DFT results

compound  symmetry  case  functional  remark  fraction of the ballistic conductance carried by surface states (more than 75% of their weight within 5 Å of the surface) [%]
TaN  Fm-3m  free-standing 3.08 nm thick (100) film, 14 atomic layers, 300 K, current along [011], by projection on atomic spheres  r2SCAN  partly reconstructed from the ideal cut  3